{"compound": "Cl on O's site in amorphous In-Ga oxide (In:Ga = 1:5)", "system": "mean over sites", "method": "DD-PBE0", "remark": "a learned potential made the glass; not checked against measurements", "O-vacancy filling reaction energy vs. ½Cl2 (q_empty = 0, q_filled = +1, EF at CBM, favorable below zero) [eV]": -1.16}
{"compound": "substitutional fluorine impurity (F_O) in an amorphous oxide of Ga and Zn in the atomic ratio 1:5", "system": "site: O, original coordination: 4 Zn (1.82, 2.05, 2.12, 2.18 Å)", "method": "DD-PBE0", "remark": "a learned potential made the glass; not checked against measurements; one site in one model", "O-vacancy filling reaction energy vs. ½F2 (q_empty = 0, q_filled = +1, EF at CBM, favorable below zero) [eV]": -3.89}
{"compound": "F on O's site in amorphous Ga-Zn oxide (Ga:Zn = 1:2)", "system": "mean over 3 sites with 4 Zn around the replaced O", "method": "HSE06", "remark": "a learned potential made the glass; not checked against measurements", "O-vacancy filling reaction energy vs. ½F2 (q_empty = 0, q_filled = +1, EF at CBM, favorable below zero) [eV]": -4.29, "O-vacancy filling reaction energy vs. ½F2 (q_empty = +2, q_filled = +1, EF at CBM, favorable below zero) [eV]": -5.01}
{"compound": "F on O's site in amorphous Ga-Zn oxide (Ga:Zn = 1:1)", "system": "at an O site originally bonded to Ga at 1.86 Å, Ga at 1.87 Å, Zn at 1.93 Å", "method": "HISS", "remark": "a learned potential made the glass; not checked against measurements; one site in one model", "O-vacancy filling reaction energy vs. ½F2 (q_empty = 0, q_filled = +1, EF at CBM, favorable below zero) [eV]": -3.81, "O-vacancy filling reaction energy vs. ½F2 (q_empty = +2, q_filled = +1, EF at CBM, favorable below zero) [eV]": -5.71}
{"compound": "substitutional fluorine impurity (F_O) in amorphous In-Ga-Zn-O of composition In:Ga:Zn = 4:1:1", "system": "site: O, original coordination: 4 In (2.05, 2.18, 2.26, 2.46 Å)", "method": "HSE06", "remark": "a learned potential made the glass; not checked against measurements; one site in one model", "O-vacancy filling reaction energy vs. ½F2 (q_empty = +2, q_filled = +1, EF at CBM, favorable below zero) [eV]": -3.53}